Formula  Space group  System  Theory  Remark  Result
CoNi3B4  Cm  -  r²SCAN  -  mean bond length at the Co site for 7-fold coordination 2.121 Å; mean bond length at the Ni site for 7-fold coordination 2.137 Å
Si4Sn  C2/c, no. 15  P_Si (site 2 of 4), substituted fraction x = 1/24  optB88-vdW  doubtful: it includes the strain energy of another functional's geometry  substitution energy 0.12 eV
WMoIr3Co3  P-6m2  neutral Ir vacancy, 24-atom cell  HSE06  -  density of electronic states g(E) within roughly 0.4 eV on either side of the Fermi level 0.408 states/eV per atom; electron spin polarization in an energy window around EF 6.36 %; maximum atom-resolved spin moment 1.962 μB
Fe2NbO9Sr3  P-3m1, no. 164  -  r²SCAN  -  density of electronic states g(E) within roughly 0.4 eV on either side of the Fermi level 0.175 states/eV per atom; electron spin polarization in an energy window around EF 6.81 %; maximum atom-resolved spin moment 3.678 μB
AuZr8  I4/mmm, no. 139  (0 0 1) facet, 8.4 Å slab  mBEEF  -  E_vac − EF 3.54 eV
Ba5Bi3  P63/mcm, no. 193  -  r²SCAN  -  density of electronic states g(E) within roughly 0.4 eV on either side of the Fermi level 0.390 states/eV per atom
AlGa5Mg6  Immm, no. 71  (0 0 1) facet, 6.4 Å slab  SCAN+rVV10  doubtful  density of electronic states g(E) within roughly 0.2 eV on either side of the Fermi level 0.360 states/eV per atom
NiPtY  P-62m, no. 189  (10-10) facet, 17.6 Å slab  PBEsol  -  E_vac − EF 3.45 eV
F2MgMn2O8P2  P-1, no. 2  -  r2SCAN+rVV10  -  maximum atom-resolved spin moment 3.472 μB
La4Rh  I41/amd, no. 141  neutral v_Rh, 30-atom simulation cell  r²SCAN  -  density of electronic states g(E) within roughly 0.4 eV on either side of the Fermi level 1.260 states/eV per atom
CoPt2  I41/amd, no. 141  -  PBEsol  -  density of electronic states g(E) within roughly 0.4 eV on either side of the Fermi level 1.145 states/eV per atom; electron spin polarization in an energy window around EF -43.20 %; maximum atom-resolved spin moment 1.936 μB
HgMgSeTe  Pmm2, no. 25  neutral Te_Se, 32-atom simulation cell, with respect to the elemental phases  r²SCAN  -  E_form 0.44 eV
AsP  R-3m, no. 166  two-dimensional structure, thickness 1 layer  PBEsol+D3  doubtful  EA 3.61 eV
CaNi4Si2  I4/mcm, no. 140  (1 0 1) facet, 5.1 Å slab  MGGAC  doubtful: the cells may differ in a second way, such as a distortion that only some of them made, so their differences needn't come from the stated change  density of electronic states g(E) within roughly 0.2 eV on either side of the Fermi level 0.589 states/eV per atom
Al9Mg5  R-3m, no. 166  -  PBEsol  -  density of electronic states g(E) within roughly 0.4 eV on either side of the Fermi level 0.416 states/eV per atom
Cd2Hg2Mg3Zn3Se10  Pm  -  r²SCAN  doubtful  imaginary part of the refractive index at 193 nm 1.825
MoRuRhCo  Pmm2  -  PET-OMat-S (machine-learned potential)  -  mixing energy relative to MoRu2Co and MoRh2Co in the Pmm2 structure -7.389 meV per atom
Cu4GaIn3O8  P2/m, no. 10  -  HSE06  -  computed maximum bandgap in the neighbourhood of the Fermi energy 1.761 eV; computed gap between the highest occupied and lowest unoccupied levels 1.761 eV
FeNbSe2  P21/c, no. 14  two-dimensional structure, 2-layer stack  r²SCAN  -  density of electronic states g(E) within roughly 0.2 eV on either side of the Fermi level 0.268 states/eV per atom; electron spin polarization in an energy window around EF 1.45 %; maximum atom-resolved spin moment 2.576 μB
GaVO4  Cmcm  Ti substituting for V, 1 in 6  r2SCAN+D3(BJ)-ATM  doubtful: it includes the strain energy of another functional's geometry  substitution energy 1.21 eV
AgCaFTe  P4/nmm, no. 129  -  PET-MAD-S 1.6+D3(BJ) (machine-learned potential)  -  average volume per atom 20.5 Å³/atom
Sc4BBrCl4  C2/m  neutral B interstitial, 30-atom cell  PBEsol  -  density of electronic states g(E) within roughly 0.4 eV on either side of the Fermi level 0.362 states/eV per atom
ditantalum carbide  P-31m, no. 162  (10-10) facet, 7.8 Å slab  r²SCAN  -  surface energy γ 3.51 J/m^2
Co3Pd2Pt  C2/m, no. 12  -  PBEsol  -  average volume per atom 12.8 Å³/atom
MnPt2Ni9  P-3m1  -  PBEsol  without LO-TO splitting  highest phonon wavenumber at q = 0 (without LO–TO splitting) 286 cm^-1
AgCNO  R-3, no. 148  neutral v_O, 24-atom simulation cell, with respect to the elemental phases  SevenNet-0 (machine-learned potential)  doubtful: it relaxed to a cell whose proportions differ from the given one's by over 8%  E_form 0.52 eV
Ba2LaO6Ta  R-3, no. 148  Li_Ta, substituted fraction x = 1/4  HSE06  -  computed maximum bandgap in the neighbourhood of the Fermi energy 2.797 eV; total magnetization of the cell 4 μB; maximum atom-resolved spin moment 0.447 μB
TiNi5  Cmmm  (010) surface, 15.8 Å film  r²SCAN  -  E_vac − EF 4.55 eV
Ag6Au2Mn  C2/m, no. 12  -  EV93  -  magnetization M 0.47 μ_B/atom
Ta2MoMn  P4/mmm  -  MACE-MPA-0 (machine-learned potential)  -  compression modulus 281 GPa
Cu2Sc2Zn3  C2/m, no. 12  (1 0 0) facet, 4.2 Å slab  vdW-DF3-opt1  -  density of electronic states g(E) within roughly 0.2 eV on either side of the Fermi level 0.784 states/eV per atom
AlGaNSb  Cc, no. 9  As_N, substituted fraction x = 1/8  HSE06  -  computed maximum bandgap in the neighbourhood of the Fermi energy 0.945 eV; computed gap between the highest occupied and lowest unoccupied levels 0.945 eV